Computed values

1. Ca5(AsO4)3F in P-1, triclinic, (100) surface plane, outermost layer half a plane of Ca, subsurface 2 O, O and Ca3As3O4F, from the bulk band edges: HSE06 CBM depth below vacuum 1.1 eV
2. TbO(OH) in P21/m, (100) surface, ending in H over 2 O, from the bulk band edges: HSE06 (remark: 4f levels left out) ionization potential 6.0 eV
3. NiAs-type IrSn, neutral Sn-site vacancy, under tin-rich conditions: r2SCAN (remark: ends as Ir on Sn's site beside a vacancy of Ir) unrelaxed defect formation energy 4.38 eV, Δμ_tot 0.0 μ_B
4. SrIr2Ge2 in I4/mmm, (001) surface, ending in half a plane of Sr over Ge: r2SCAN change in distance of the outermost Sr atoms from the slab midplane on relaxation -0.26 Å
5. Sr2ZnO3 in Pnma, (101) surface, ending in Zn over O: r2SCAN change in distance of the outermost Zn atoms from the slab midplane on relaxation -0.19 Å
6. LaAlO3, Li migration by the interstitial mechanism, rhombohedral, charge +1: RPA+ on r²SCAN's orbitals (remark: this method missed its lab check) three-dimensional diffusion barrier 0.62 eV
7. Sn5Te7 in P-3m1, Sn and Te on each other's sites, charge: 0: r²SCAN+rVV10 formation energy of a pair of neighbouring anti-site defects 1.15 eV
8. MgGaVO4 in Imma, orthorhombic, (001) surface plane, outermost layer 2 O, subsurface 2 Mg, from the bulk band edges: r²SCAN+U ionization potential 4.9 eV